According to DD-RSH-CAM, the Na$_{\mathrm{Y}}$ defect in YAG (YAG) has a d$_{NN}$(Na–O) at q = +4 of 2.14 angstrom, a displacement of Na from the lattice site in charge state +4 of 0.54 angstrom, a d$_{NN}$(Na–O) at q = +3 of 2.18 angstrom, a displacement of Na from the lattice site in charge state +3 of 0.52 angstrom, a d$_{NN}$(Na–O) at q = +2 of 2.38 angstrom and a displacement of Na from the lattice site in charge state +2 of 0.22 angstrom.

At the r2SCAN level, the Na$_{\mathrm{i}}$ defect in polar orthorhombic hafnium oxide (Pca2$_1$, #29) (remark: this charge state isn't settled) shows a d$_{NN}$(Na–O) at q = -1 of 2.01 angstrom.